First-principles data

| compound | symmetry | theory | result |
|---|---|---|---|
| LiBaYTe$_3$ (lithium barium yttrium telluride) | Cmcm, orthorhombic | r2SCAN+rVV10 | d$_{NN}$(Li–Te) 2.72 Å; d$_{NN}$(Y–Te) 3.06 Å; d$_{NN}$(Ba–Te) 3.47 Å |
| La$_8$Si$_5$ON$_{14}$ | P$\bar{1}$, triclinic | r²SCAN | d$_{NN}$(Si–O) 1.69 Å; d$_{NN}$(Si–N) 1.70 Å; d$_{NN}$(La–N) 2.43 Å; d$_{NN}$(La–O) 2.45 Å |
| intermetallic La$_8$Y$_2$In | C2/m, monoclinic | r²SCAN | d$_{NN}$(La–In) 3.58 Å; minimum La–La interatomic distance 3.59 Å; d$_{NN}$(La–Y) 3.64 Å |
| KEuZnS$_3$ (potassium europium zinc sulfide) | Cmcm, orthorhombic | r2SCAN+rVV10 | d$_{NN}$(Zn–S) 2.30 Å; d$_{NN}$(Eu–S) 2.78 Å; d$_{NN}$(K–S) 3.20 Å |
| intermetallic Sc$_2$Au$_4$ZnIn | R$\bar{3}$m, rhombohedral | r²SCAN | d$_{NN}$(Au–Zn) 2.74 Å; d$_{NN}$(Sc–Au) 2.79 Å; d$_{NN}$(Au–In) 2.92 Å |
| intermetallic PdAuZnIn | F$\bar{4}$3m, cubic | r²SCAN | d$_{NN}$(Au–Zn) 2.79 Å; d$_{NN}$(Pd–In) 2.79 Å; d$_{NN}$(Pd–Zn) 2.79 Å |
| SrPrCuTe3 | Cmcm | r2SCAN+rVV10 | d$_{NN}$(Cu–Te) 2.65 Å; d$_{NN}$(Pr–Te) 3.14 Å; d$_{NN}$(Sr–Te) 3.33 Å |
| rhombohedral Li4Y3UTe8 | R-3m, no. 166 | r2SCAN+rVV10 | d$_{NN}$(Li–Te) 3.00 Å; d$_{NN}$(Y–Te) 3.08 Å; d$_{NN}$(U–Te) 3.13 Å |
| K$_3$TlS$_3$ (potassium thallium sulfide) | C2/m, monoclinic | r2SCAN+rVV10 | d$_{NN}$(Tl–S) 2.47 Å; d$_{NN}$(K–S) 2.98 Å |
| Sc4In3Si | Pmm2 | r²SCAN | d$_{NN}$(In–Si) 2.71 Å; d$_{NN}$(Sc–Si) 2.80 Å; minimum In–In interatomic distance 2.83 Å; d$_{NN}$(Sc–In) 2.91 Å |
| ScRh3Si2 | Imma | r²SCAN | d$_{NN}$(Rh–Si) 2.38 Å; d$_{NN}$(Sc–Rh) 2.94 Å |
| C$_{18}$H$_{48}$Ge$_4$Si | R3, rhombohedral | r2SCAN+rVV10 | d$_{NN}$(C–H) 1.09 Å; d$_{NN}$(Si–C) 1.90 Å; d$_{NN}$(Ge–C) 1.96 Å; d$_{NN}$(Ge–Si) 2.39 Å |
| monoclinic Rb3PbCe2S6 | C2/m, no. 12 | r2SCAN+rVV10 | d$_{NN}$(Ce–S) 2.80 Å; d$_{NN}$(Pb–S) 2.97 Å; d$_{NN}$(Rb–S) 3.24 Å |
| Li$_2$CaAu$_2$As$_2$ (lithium calcium gold arsenide) | R$\bar{3}$m, rhombohedral | r²SCAN | d$_{NN}$(Au–As) 2.56 Å; d$_{NN}$(Li–As) 2.66 Å; d$_{NN}$(Ca–As) 3.17 Å |
| intermetallic Fe$_5$Pd$_6$Cu | Immm, orthorhombic | r²SCAN | d$_{NN}$(Pd–Cu) 2.61 Å; d$_{NN}$(Fe–Pd) 2.63 Å; minimum Fe–Fe interatomic distance 2.68 Å |
| Sc$_2$Zr$_3$TaN$_6$ (scandium zirconium tantalum nitride) | C2/m, monoclinic | r²SCAN | d$_{NN}$(Ta–N) 2.21 Å; d$_{NN}$(Sc–N) 2.23 Å; d$_{NN}$(Zr–N) 2.28 Å |